A neutral missing Ta atom (v_Ta) (site 3 of 3) in ZrTa5Mo6 in C2/m, No. 12 (24-site supercell) was studied in r2SCAN, where its average nearest-neighbor outward relaxation at the defect site equals -0.040 angstrom and its largest displacement of a host atom equals 0.078 angstrom.

A Fe dopant on a vanadium site (Fe_V) (site 1 of 2) in TaWV2S8 in Pmm2, No. 25 (1 out of 4) was studied in LDA, where its mean density of states in a window of roughly ±0.4 eV centred on EF equals 0.416 states/eV per atom, its net spin magnetic moment per cell equals 0.001 μ_B and its maximum spin magnetic moment on a single atom equals 0.001 μ_B.

The (010) surface of BaPdO3 in C2/m (11.3 Å film) was studied in HSE06, where its conduction band minimum below the vacuum level equals 3.2 eV.

Mo3VSe7Te in Cm was studied in LDA, where its mean density of states in a window of roughly ±0.4 eV centred on EF equals 0.446 states/eV per atom.

Within MACE-MPA-0 (machine-learned potential), a neutral Cl self-interstitial (Cl_i) in RbCrCl3 in P-1, No. 2 (30-atom cell, μi = μi(pure element)) (remark: not the ground state) is found to have a formation enthalpy of -1.0 eV.

A (100)-oriented surface of Mg4ScSe5 in I4/mmm, No. 139 (thickness t = 3.8 Å) was studied in PET-MAD-S 1.6 (machine-learned potential), where its specific surface energy equals 0.7 J/m2.

Hf substituting for Nb in NbRu2Ni in P4/mmm (1 in 8) was studied in r2SCAN, where its substitutional energy equals -0.3 eV.

A (10-10)-oriented surface of lithium hexafluoroantimonate in R-3, No. 148 (thickness t = 4.5 Å) was studied in PBEsol+D3(BJ), where its E_vac − E_VBM equals 7.5 eV.

A neutral missing Cu atom (v_Cu) in BaCuAs in P63/mmc, No. 194 (24-atom cell, μi = μi(pure element)) was studied in r2SCAN, where its formation enthalpy equals 0.4 eV.

Ag substituting for Zn in Sc4Co3Zn in P4/mmm (1 in 4) was studied in r2SCAN+rVV10, where its mean density of states in a window of roughly ±0.4 eV centred on EF equals 0.488 states/eV per atom, its spin polarisation of the electronic states near the Fermi level equals 16.74 % and its maximum spin magnetic moment on a single atom equals 1.211 μ_B.

Within PBEsol, PtAgBi6 in R-3, No. 148 (remark: doubtful) is found to have a mean density of states in a window of roughly ±0.4 eV centred on EF of 0.467 states/eV per atom.

Within OFR2, a thin film exposing the (001) face of Pd4Au3 (approx. thickness: 10 Å, orientation: {110} (parent cubic basis), substitution: Pt for outermost Pd) is found to have a mean density of states in a window of roughly ±0.2 eV centred on EF of 1.212 states/eV per atom.

half-Heusler CePtBi was studied in MS1, where its mean density of states in a window of roughly ±0.2 eV centred on EF equals 0.323 states/eV per atom, its ⟨vF⟩ equals 0.974 10⁵ m/s, its spin polarisation of the electronic states near the Fermi level equals 94.74 % and its maximum spin magnetic moment on a single atom equals 0.856 μ_B.

The (11-20) surface of MgHg3ZnTe5 in R3m (6.8 Å film) was studied in PBEsol, where its calculated electronic band gap equals 1.2 eV.

Neutral Na on the Tl site (Na_Tl) (next to 4 K, 2 Na and 6 Tl) in K8Na3Tl13 in R-3m, No. 166 (24-atom cell, μi = μi(pure element)) was studied in WC (remark: doubtful: it includes the strain energy of another functional's geometry), where its formation enthalpy equals 0.5 eV.

ZrSc2RhCu2Al3 in Amm2 was studied in vdW-DF3-opt1 (remark: doubtful: it includes the strain energy of another functional's geometry), where its alloy formation enthalpy from the P-62m parent compounds Zr3RhCu2Al3 and Sc3RhCu2Al3 equals 10.97 meV atom⁻¹.

Within PBEsol, HfMnIr2 in Fm-3m, No. 225 is found to have a magnetic moment of 1.2 μ_B/atom.

Within HISS, Br substituting for Te (next to 3 Hf) in a sheet of Hf3SnSe6Te2 (1 in 6) is found to have a mean density of states in a window of roughly ±0.4 eV centred on EF of 0.095 states/eV per atom.

A (11-20)-oriented surface of indium(I) selenide in P-3m1, No. 164 (thickness t = 8.1 Å) was studied in LDA, where its work function Φ equals 4.0 eV.

A neutral missing Ir atom (v_Ir) in CaTiIr2Ge in I-4m2, No. 119 (25-atom cell, μi = μi(pure element)) was studied in r2SCAN, where its formation enthalpy equals 2.4 eV.

Within PBEsol+DMFT, ordered Hf1.5Zr0.5NbVN4 in P1, No. 1 is found to have a calculated electronic band gap of 0.0 eV.

Within LDA, a (110)-oriented surface of MgTiIrGa in F-43m, No. 216 (thickness t = 15.3 Å) is found to have a calculated electronic band gap of 0.0 eV.

ScTi4Ir5 in P4/mmm was studied in PBEsol, where its heat of formation equals -0.9 eV per atom.

Within HSE06, a neutral missing Bi atom (v_Bi) in Bi2AsSe in R-3m, No. 166 (28-site supercell) is found to have a mean density of states in a window of roughly ±0.4 eV centred on EF of 0.382 states/eV per atom.